Simulation summary

InIrGd4 [F-43m] by r2SCAN meta-GGA → states at Fermi level with spin-orbit coupling 0.71 per eV per atom
LuKCs2F6 [I4/m] by r2SCAN meta-GGA → mean Bader basin volume (Cs) 36.0 Å³, mean Bader basin volume (K) 18.2 Å³, mean Bader basin volume (Lu) 11.6 Å³, mean Bader basin volume (F) 17.2 Å³
CoTi3S6 [P6322] by HSE06 hybrid DFT → calculated band gap 0.0 eV; vs experiment: Co0.3333TiS2 (alloy): band gap = 0 eV (a metal, no gap)
ZnCaO2 [Pna21] by r2SCAN meta-GGA → shear modulus 20.1 GPa, Young's modulus 55.9 GPa, Poisson ratio 0.39, density 4.04 g/cm³, hydrostatic bulk modulus 66.5 GPa, universal anisotropy index 5.4
Ir2RuV [Ama2] by r2SCAN meta-GGA → states at the Fermi level 0.75 per eV per atom
SnPdTe [Pca21] by r2SCAN meta-GGA → formation energy -0.4 eV/atom
La12Ni6Ge [Im-3] by r2SCAN meta-GGA → electrons per atom (filled shells, Ge 4s) 1.5, band centre from the Fermi level (filled shells, Ge 4s) -7.95 eV, electrons per atom (filled shells, Ge 4p) 3.0, band centre from the Fermi level (filled shells, Ge 4p) -1.76 eV
Nb2SiTe4 [P2/m] by r2SCAN+rVV10 → plasma frequency 1.76 eV, rms Fermi velocity 3.40 ×10⁵ m/s, resistivity times mean free path 62.9 ×10⁻¹⁶ Ω m², lowest plasma frequency 0.41 eV, highest plasma frequency 2.16 eV, resistivity times mean free path along best axis 37.7 ×10⁻¹⁶ Ω m²